Computed values

| compound | functional | remark | result |
|---|---|---|---|
| single In atom on free-standing ML 1H-WSe2 with an in-plane Se divacancy, both vacancies in the top face at adjacent sites | HSE06+rVV10 on r²SCAN+rVV10 geometries | not checked against measurements | permeation barrier through the sheet from the upper side, relative to the adsorption site where the atom lands 4.70 eV; ΔE‡ for upward passage through the sheet, relative to the landing site on the lower face 3.85 eV |
| single Ag atom on suspended graphene with a hexavacancy (one C6 ring missing) whose 6 rim atoms are each saturated with one F | r²SCAN+rVV10 | not checked against measurements | energy barrier for passing through the monolayer from the landing site 1.88 eV |